DFT results

r2SCAN predicts that an extra Ru atom in amorphous Y2O3 (charge +1, mean over cells' lowest sites) (remark: this method missed its lab check; a learned potential made the glass) has a NN distance around Ru of 2.02 angstrom. r2SCAN gives ruthenium interstitial at the extrinsic Frank partial in elemental silicon in Fd-3m (Burgers vector 1/3⟨111⟩, line along ⟨110⟩, fault plane (111), core structure: 5/7 ring, with every atom fourfold, one defect per 15.4 Å of line) a nearest-neighbor distance of Ru in bulk, q = 0 of 2.44 angstrom, a net charge on the ruthenium atom from Löwdin population analysis, for the bulk defect with total charge 0 of 0.22 e, a Hirshfeld μ(Ru), bulk site, charge state 0 of 0.96 μ_B and a relaxation volume Ω_rel in the bulk for charge state 0 of 2.2 Å^3. r2SCAN gives Ru interstitial in a-TiSi2O6 (charge 0, mean over cells' lowest sites) (remark: this method missed its lab check; a learned potential made the glass) a NN distance around Ru of 2.02 angstrom.